Computed values

The etch reaction MgCl2(s) + 2 H2(g) → MgH2(g) + 2 HCl(g) of MgCl2 (bulk) in R-3m was studied in HSE06-D3(BJ)//r²SCAN+rVV10 (remark: only r2SCAN+rVV10 has a lab check's verdict), where its overall ΔE per removed atom equals 6.47 eV.

Within rev-vdW-DF2//r²SCAN+rVV10, the reaction In* + 3 F* + 3 Sn(acac)2(g) → In vacancy + In(acac)3(g) + 3 SnF(acac)(g) at a top In atom (originally bonded to 3 O and 3 F) on fluorinated bixbyite In2O3(111) with 3.4 F/nm² (cell area 1.78 nm²) (remark: r2SCAN+rVV10 missed its lab check on which materials etch) is found to have an overall ΔE per removed atom of 3.49 eV.

The reaction Mg* + 2 F* + 2 HBr(g) → Mg vacancy + MgBr2(g) + 2 HF(g) at a top Mg atom (originally bonded to 5 F) on MgF2 (110) surface (cell area 1.58 nm²) was studied in HSE06-D3(BJ)//r²SCAN+rVV10 (remark: r2SCAN+rVV10 missed its lab check on which materials etch), where its overall ΔE per removed atom equals 5.20 eV.

The reaction Sc* + 3 F* + 2 Sn(acac)2(g) → Sc vacancy + ScF(acac)2(g) + 2 SnF(acac)(g) at a top Sc atom (originally bonded to 6 F) on ScF3(100) surface at a six-coordinate site (cell area 1.62 nm²) was studied in rev-vdW-DF2//r²SCAN+rVV10 (remark: r2SCAN+rVV10 missed its lab check on which materials etch; includes a rearrangement of the surface; the vacancy's form may be peculiar to r2SCAN+rVV10), where its overall ΔE per removed atom equals 2.83 eV.

Within RPBE//r²SCAN+rVV10, the reaction Ga* + 3 CF3COOH(g) → Ga vacancy holding 3 H + Ga(CF3COO)3(g) at a top Ga atom (originally bonded to 3 O) on bare β-Ga2O3(010) (1.37 nm² cell) (remark: r2SCAN+rVV10 missed its lab check on which materials etch; the surface is metastable, as it has a lower form) is found to have an overall ΔE per removed atom of -2.81 eV.

Within RPBE//r²SCAN+rVV10, the etch reaction 1/2 Fe2O3(s) + 3 Hacac(g) → Fe(acac)3(g) + 1.5 H2O(g) of Fe2O3 (bulk) in R-3c (remark: only r2SCAN+rVV10 has a lab check's verdict; another spin state is close in energy) is found to have an overall ΔE per removed atom of 0.10 eV.

Within rev-vdW-DF2//r²SCAN+rVV10, the reaction Zr* + 4 F* + Hacac(g) → Zr vacancy + ZrF3(acac)(g) + HF(g) at a top Zr atom (originally bonded to 6 F) on ZrF4 (β polymorph), (100) surface (cell area 1.54 nm²) (remark: r2SCAN+rVV10 missed its lab check on which materials etch) is found to have an overall ΔE per removed atom of 2.44 eV.

The reaction Hf* + 4 F* + CO(g) → Hf vacancy + HfF4(CO)(g) at a top Hf atom (originally bonded to 6 F) on amorphous HfF4 model (cell area 1.39 nm²) was studied in rev-vdW-DF2//r²SCAN+rVV10 (remark: not checked against measurements; one site of one small amorphous model), where its overall ΔE per removed atom equals 1.94 eV.

The etch reaction CoCl2(s) + 2 H(Me2amd)(g) → Co(Me2amd)2(g) + 2 HCl(g) (Me2amd = N,N'-dimethylacetamidinate) of bulk CoCl2 in R-3m was studied in RPBE//r²SCAN+rVV10 (remark: only r2SCAN+rVV10 has a lab check's verdict; another spin state is close in energy), where its overall ΔE per removed atom equals 1.45 eV.

The etch reaction HfF4(s) + 3 CF3COOH(g) → HfF(CF3COO)3(g) + 3 HF(g) of HfF4 (bulk) in C2/c was studied in ωB97M-V//r²SCAN+rVV10 (remark: only r2SCAN+rVV10 has a lab check's verdict), where its overall ΔE per removed atom equals 3.15 eV.

The etch reaction NiCl2(s) + HI(g) → NiClI(g) + HCl(g) of NiCl2 (bulk) in R-3m was studied in r²SCAN+rVV10, where its overall ΔE per removed atom equals 2.37 eV.

The reaction Al* + 3 F* + iPrOH(g) → Al vacancy + AlF2(OiPr)(g) + HF(g) at a top Al atom (originally bonded to 3 O and 3 F) on fluorinated α-Al2O3(0001), with 15.3 F per nm² (1.37 nm² cell) was studied in r²SCAN+rVV10 (remark: this method missed its lab check on which materials etch), where its overall ΔE per removed atom equals 5.32 eV.

The etch reaction AlF3(s) + 3 HBr(g) → AlBr3(g) + 3 HF(g) of bulk AlF3 in R-3c was studied in ωB97M-V//r²SCAN+rVV10 (remark: only r2SCAN+rVV10 has a lab check's verdict), where its overall ΔE per removed atom equals 3.91 eV.

The reaction In* + 3 F* + 2 Si(CH3)3(OCH3)(g) → In vacancy + InF(OCH3)2(g) + 2 SiF(CH3)3(g) at a top In atom (originally bonded to 6 F) on InF3 (01-12) surface (cell area 1.17 nm²) was studied in rev-vdW-DF2//r²SCAN+rVV10 (remark: r2SCAN+rVV10 missed its lab check on which materials etch), where its overall ΔE per removed atom equals 3.82 eV.

Within RPBE//r²SCAN+rVV10, the reaction Y* + 3 F* + 3 H2(g) → Y vacancy + YH3(g) + 3 HF(g) at a top Y atom (originally bonded to 8 F) on YF3(010) (1.66 nm² cell) (remark: r2SCAN+rVV10 missed its lab check on which materials etch) is found to have an overall ΔE per removed atom of 10.62 eV.

The reaction Ti* + 4 F* + 4 Sn(acac)2(g) → Ti vacancy + Ti(acac)4(g) + 4 SnF(acac)(g) at a top Ti atom (originally bonded to 4 O and 2 F) on fluorinated anatase TiO2(101), with 10.3 F per nm² (cell area 1.16 nm²) was studied in r²SCAN+rVV10 (remark: this method missed its lab check on which materials etch), where its overall ΔE per removed atom equals 4.15 eV.